Calculated properties

DD-PBE0 on r2SCAN geometries run on an extra Mg atom in amorphous SiOₓ with x = 1.75, charge +2, Fermi level at mid-gap, mean over cells' lowest sites (remark: not checked against measurements; the glass is a bond-switching model) finished: E_sol (ref. free Mg atom) = -0.59 eV
r2SCAN run on β-Ga2O3 [C2/m], Co on Ga's site, on the Ga site with 6 O neighbours at a mean 2.00 Å, net spin 0 μB at charge 0 and 1 μB at charge -1, in a metastable form at charge -1 (remark: the spin is unsure; a lower electronic state was found; a real capture probably passes through an excited state; such barriers missed their lab check, and real ones can be far lower) finished: classical activation energy for electron capture at charge 0, from the CC diagram = 0.23 eV
LAK on r2SCAN geometries run on amorphous In-Ga oxide (In:Ga = 1:1), O atom (bonded to 2 In and 1 Ga; 3.28 Å from the defect) at an O vacancy with one H 2.6 Å away (charge -1; as H on metal; the missing O was bonded to 2 In and 1 Ga; the metals nearest to the vacant site are Ga at 1.6 Å, In at 1.9 Å, In at 2.0 Å, Ga at 3.6 Å and In at 3.7 Å) (remark: such values missed their lab check; a learned potential made the glass; metals trap two of the electrons, and in HSE06 such forms are almost never as stable as charge +1) finished: ¹⁷O QCC (C_Q) = 4.00 MHz
HSE06 run on h-BN [No. 194], Al on the B site, net spin 1 μB at charge -1 and 0 μB at charge -2 (remark: one charge is never the lowest (negative U); such values missed their lab check) finished: Franck–Condon energy EFC in final charge state -1, from the ground-state geometry of initial charge state -2 = 1.08 eV, Huang–Rhys factor in charge state -1, starting from the geometry of charge state -2 = 24, energy of the effective phonon mode at charge -1, 1D configuration coordinate for the -1/-2 transition = 41 meV, Franck–Condon energy EFC in final charge state -2, from the ground-state geometry of initial charge state -1 = 1.00 eV, Huang–Rhys factor in charge state -2, starting from the geometry of charge state -1 = 20, energy of the effective phonon mode at charge -2, 1D configuration coordinate for the -1/-2 transition = 47 meV
r2SCAN run on amorphous indium gallium zinc oxide with an atomic ratio of In:Ga:Zn = 1:3:6, O atom (bonded to 1 Ga and 3 Zn; 3.57 Å from the defect) at an O vacancy holding two H (charge +2; as one H on metal and a hydroxyl; the missing O was bonded to 1 Ga and 3 Zn; nearest metals Ga at 1.6 Å, Zn at 2.1 Å, Zn at 2.1 Å, Zn at 2.6 Å and In at 3.4 Å) (remark: such values missed their lab check; a learned potential made the glass) finished: ¹⁷O QCC (C_Q) = -2.08 MHz, asymmetry parameter of the nuclear quadrupole interaction = 0.37
transition-state theory on PBEsol run on a single Rh adatom at an A step (with a square microfacet) of Hf(0001) (remark: the same calculation in r2SCAN+rVV10 missed its lab check on barriers; the prefactor is assumed, and may be tenfold off) finished: exchange rate per path for step descent at 25 °C = 5.4 s⁻¹, exchange rate per path for step descent at 100 °C = 1300 s⁻¹, exchange rate per path for step descent at 250 °C = 620000 s⁻¹, exchange rate per path for step descent at 400 °C = 1.9e+07 s⁻¹
HSE06 + transition-state theory with a kT/h prefactor run on regular Ga-O bond near the interface of SiO₂ on the polar faces of GaN, 0.0 Å into the GaN from interface 1, the Ga face, (0001), of GaN against SiO2, total charge 0, reaction: Ga-O + H2 → Ga-H + H-O (remark: one path at one site in one model; an end point may not be fully relaxed; not checked against measurements) finished: log10 kr (s⁻¹, ZPE-corrected, T = 125 °C) = 1.6, log10 kr (s⁻¹, ZPE-corrected, T = 400 °C) = 6.5
r2SCAN+rVV10 run on a shorted capacitor of wurtzite Al0.67Sc0.33N (0001) between Mo(110) electrodes, 8 cation planes thick, ordered alloy with zigzag chains of the rarer cation, bcc Mo strained to fit the film, abrupt single-domain model, with 1/3 N removed for each outermost cation at its top interface, at the bottom electrode (remark: this method missed its lab check; includes any change in the interface's bonding) finished: n-type Schottky barrier for P away from the electrode relative to P toward it = -0.37 eV, effective screening length of the electrodes = -0.015 Å